Computed values

Task: estimate the DFT (r2SCAN) result for LaC8 (P6/mmm).
Answer: formation energy from the elements -0.18 eV per atom

Q: What does hybrid DFT (HSE06) give for the Ti6MoCu(100) surface (I4/mmm) (8.6 Å thick layer) (remark: doubtful: it includes the strain energy of another functional's geometry)?
A: The surface energy per unit area is 1.80 J/m².